First-principles data

When the CoIrMo2 (110) surface [P4/mmm, No. 123] (thickness t = 3.8 Å) is calculated with PET-OMat-S (machine-learned potential), the surface energy σ is 2.78 J/m2.
We ran DFT-LDA on the Cu4MnPd4 (110) surface [I4/mmm, No. 139] (thickness t = 11.1 Å) (remark: doubtful: it includes the strain energy of another functional's geometry) and found that its surface energy σ is 1.93 J/m2.
When the BeS2Se2Zn3 (11-20) surface [R3m, No. 160] (thickness t = 3.8 Å) is calculated with DFT (PBEsol), the surface energy σ is 0.38 J/m2.
When the ordered Zr0.5Ti0.5N (001) surface [I4_1/amd, No. 141] (thickness t = 8.8 Å) is calculated with PET-OMAD-S (machine-learned potential), the surface energy σ is 1.37 J/m2.
When the Sn2Ta (0001) surface [P6_222, No. 180] (thickness t = 9.8 Å) is calculated with optPBE-vdW (remark: doubtful: it includes the strain energy of another functional's geometry), the surface energy σ is 1.24 J/m2.
We ran PET-OMat-S (machine-learned potential) on the Ru2Si (010) surface [Pnma, No. 62] (thickness t = 4.0 Å) and found that its surface energy σ is 2.27 J/m2.
We ran EAM (force field) on the Au5Pt4 (110) surface [I4/mmm, No. 139] (thickness t = 18.1 Å) and found that its surface energy σ is 1.25 J/m2.
We ran r2SCAN+D4+SOC on the (100) surface of In2Ga3As2Sb3 [Imm2] (8.6 Å film) (remark: doubtful: it includes the strain energy of another functional's geometry) and found that its surface energy σ is 0.62 J/m2.
We ran LDA (VWN) on the AuBaPd2 (11-20) surface [R-3m, No. 166] (thickness t = 11.6 Å) (remark: doubtful: it includes the strain energy of another functional's geometry) and found that its surface energy σ is 1.13 J/m2.
When the ordered Cd0.8Hg0.2S0.8Se0.2 (010) surface [Cm, No. 8] (thickness t = 8.3 Å) is calculated with r2SCAN+rVV10, the surface energy σ is 0.50 J/m2.
We ran DFT (r2SCAN) on the Br6NaRbTe (11-20) surface [P312, No. 149] (thickness t = 11.0 Å) (remark: doubtful: it includes the strain energy of another functional's geometry) and found that its surface energy σ is 0.24 J/m2.
We ran r2SCAN+SOC on the Ga2PdRu (110) surface [Fm-3m, No. 225] (thickness t = 10.7 Å) (remark: doubtful: it includes the strain energy of another functional's geometry) and found that its surface energy σ is 1.21 J/m2.
When the BrNZn2 (100) surface [Pna2_1, No. 33] (thickness t = 12.4 Å) is calculated with DFT (PBEsol), the surface energy σ is 0.66 J/m2.
When the LiO4RbW (100) surface [I-4, No. 82] (thickness t = 11.5 Å) is calculated with hybrid DFT (HSE06), the surface energy σ is 0.23 J/m2.
We ran DFT (PBEsol) on the (100) surface of VGa3 [I4/mmm] (3.7 Å film) and found that its surface energy σ is 1.67 J/m2.
When the (110) surface of Sr3MgIn2 [P4/mmm] (11.5 Å film) is calculated with r2SCAN+SOC (remark: doubtful: it includes the strain energy of another functional's geometry), the surface energy σ is 0.55 J/m2.
When the As2RhSc6 (10-10) surface [P-62m, No. 189] (thickness t = 6.3 Å) is calculated with TM (remark: doubtful: it includes the strain energy of another functional's geometry), the surface energy σ is 1.22 J/m2.
We ran DFT (PBEsol) on the (10-10) surface of Pd6Ge2As [P-62m] (11.9 Å film) and found that its surface energy σ is 1.52 J/m2.
We ran MS-B86bl on the (100) surface of KRh2P2 [I4/mmm] (3.9 Å film) (remark: doubtful: it includes the strain energy of another functional's geometry) and found that its surface energy σ is 1.03 J/m2.
We ran DFT (PBEsol) on the ScSeZr (110) surface [P4/nmm, No. 129] (thickness t = 10.7 Å) and found that its surface energy σ is 1.07 J/m2.
When the BeGeN2 (010) surface [Pna2_1, No. 33] (thickness t = 5.9 Å) is calculated with DFT (PBEsol), the surface energy σ is 2.05 J/m2.
When the NbRu2Ti (110) surface [P4/mmm, No. 123] (thickness t = 4.3 Å) is calculated with hybrid DFT (HSE06) (remark: doubtful: it includes the strain energy of another functional's geometry), the surface energy σ is 2.43 J/m2.
We ran DFT (PBEsol) on the CoZr4 (010) surface [Ibam, No. 72] (thickness t = 12.6 Å) and found that its surface energy σ is 1.58 J/m2.
We ran r2SCAN+D3(BJ)-ATM on the (10-10) surface of CaPd2Sn [P63/mmc] (3.9 Å film) and found that its surface energy σ is 1.40 J/m2.
When the AlBCu2Se4 (100) surface [I-4, No. 82] (thickness t = 8.1 Å) is calculated with hybrid DFT (HSE06) (remark: doubtful: the cells may differ in a second way, such as a distortion that only some of them made, so their differences needn't come from the stated change), the surface energy σ is 0.78 J/m2.
We ran hybrid DFT (HSE06) on the (001) surface of Ca2WO5 [C2] (10.7 Å film) and found that its surface energy σ is 0.63 J/m2.
When the AlNi2P (010) surface [P2_1/c, No. 14] (thickness t = 13.6 Å) is calculated with r2SCAN+rVV10 (remark: doubtful: it includes the strain energy of another functional's geometry), the surface energy σ is 1.81 J/m2.
When the AlIn2 (001) surface [C2/c, No. 15] (thickness t = 8.9 Å) is calculated with DFT (PBEsol), the surface energy σ is 0.58 J/m2.
When the Ag2CaS2 (11-20) surface [P-3m1, No. 164] (thickness t = 8.3 Å) is calculated with LDA+SOC, the surface energy σ is 0.79 J/m2.
We ran DFT (r2SCAN) on the AgInMg2Se4 (010) surface [Cm, No. 8] (thickness t = 10.6 Å) and found that its surface energy σ is 0.41 J/m2.
We ran DFT-LDA on the CuGaV2 (010) surface [P2_1/m, No. 11] (thickness t = 9.4 Å) (remark: doubtful: it includes the strain energy of another functional's geometry) and found that its surface energy σ is 2.26 J/m2.
When the Br6Li2MnTl (100) surface [P-1, No. 2] (thickness t = 5.2 Å) is calculated with DFT (PBEsol), the surface energy σ is 0.15 J/m2.